Simulation summary

formula; space group; system; theory; remark; result
non-crystalline SiO2 bearing 4.1 fluorine atoms per nm²; -; etch step (*O)2SiF2 + CF3(g) → (*O)SiF2• + *OCF3 (CF3• breaking the Si-O back bond, from the O side), before its 1.61 Å bond breaks, one Si at the site has bonded neighbors F at 1.56, 1.58 Å and O at 1.60, 1.61 Å, simulation cell area 1.45 nm²; r2SCAN+rVV10; "one patch of a glass that a learned potential made; one site of one small amorphous model; the surface is metastable, as it has a lower form"; "change in the cell's outward dipole (at the transition state, from the surface before the step) 0.15 e Å; change in the cell's outward dipole (with the products adsorbed, from the surface before the step) -0.06 e Å"
a free-standing (-111) film of 6 cation layers cut from monoclinic (P21/c) HfO2; -; with 2 H2O taken up on each face, doped with 1 La for Hf and 1 interstitial H per 44 Å² cell, dopants in the middle layers; r2SCAN+rVV10; not checked against measurements; "mean effective coordination number of La 6.6; mean bond length of La 2.357 Å; mean Bader charge of La 2.14 e; shortest distance from La to H 3.81 Å; mean change in the bond vectors far from the dopants 0.04 Å"
HfO2; Pca21; Si on Hf's site next to interstitial O, charge -1, spin 1/2, about C1 symmetry, nucleus: Hf with 7 O at 2.03 to 2.21 Å, 3.42 Å from the atom with the most spin; HSE06; "this charge is never the stable one; the electron may be partly the host's own"; "net spin on the atom (in its Voronoi cell) 0.003 electrons; net d spin on the atom (in its PAW sphere) 0.002 electrons"
C on O's site with added H near the interface of amorphous SiO2 on β-Ga2O3(-201); -; interface 1, 3.2 Å deep in β-Ga2O3; HSE06; "one site in one model; a metastable level; includes a wider rearrangement of the stack; this method missed its lab check"; "transition level above valence band of β-Ga2O3 (+4/+3) 1.26 eV; transition level above valence band of β-Ga2O3 (+3/+2) 3.64 eV"
In2O3 in the amorphous phase; -; "O atom (neighbours In at 2.08 Å (which has 5 O), In at 2.20 Å (6 O), In at 2.29 Å (5 O), In at 2.45 Å (6 O); 2.32 Å from the defect) at an O vacancy (charge +2; the missing O was bonded to 4 In; nearest metals In at 2.5 Å, In at 2.5 Å, In at 2.5 Å, In at 2.7 Å and In at 3.5 Å)"; r2SCAN with half a core hole; "such values missed their lab check; a learned potential made the glass"; "shift of the onset of the O K-edge absorption (relative to the same atom without the defect) -0.86 eV; shift of the centroid of the O K-edge absorption (relative to the same atom without the defect) -0.47 eV"
indium gallium zinc oxide; -; O knock-on, layered, ordered Ga/Zn sites, lattice constants b < a < c, 2 Ga + 2 Zn neighbours, 182 atoms, T = 0 K, PKA direction [0.39 -1 -0.17], 62° from the nearest bond direction, impact parameter 0.5 Å on the O atom 4.2 Å along the path, single run with E_PKA = 14.3 eV; r2SCAN molecular dynamics; "may be off, as a trajectory didn't conserve energy well; may depend on the k-points and the cell's size"; "potential energy over the perfect crystal's (at 27.69 fs) 10.75 eV; potential energy over the perfect crystal's (at 42.12 fs) 9.90 eV; potential energy over the perfect crystal's (at 62.43 fs) 10.17 eV; potential energy over the perfect crystal's (at 95.45 fs) 10.26 eV; potential energy over the perfect crystal's (at 140.16 fs) 10.18 eV; potential energy over the perfect crystal's (at 207.65 fs) 9.82 eV"
pristine W(110); -; band of the C-H stretch of CH bonded to two C and three W (one mode per cell) at the reacting site after the step RuCp2 → Ru(C5H5)* + C5H5*, slab model with a cell area of 1.1 nm²; rev-vdW-DF2; "not checked against measurements; the product may have lower forms"; infrared intensity (per cell, field normal to the surface) 0.3 km/mol
acid hydrolysis of the Si-O bond in SiH3-OH by aqueous H3O⁺; -; 1 M etchant, 3 more waters treated explicitly, associative channel; DLPNO-CCSD(T)/CBS//B3LYP-D4 plus ωB97M-V/SMD solvation; "this method missed its lab check; probably too high, as the hydronium must stay beside the bond"; "Gibbs energy barrier at 25 °C (largest rise from the reactants or any minimum reached first) 48.4 kJ/mol; log10 of the Eyring rate per bond in s⁻¹ (25 °C, 1 mol/L of etchant) 4.3"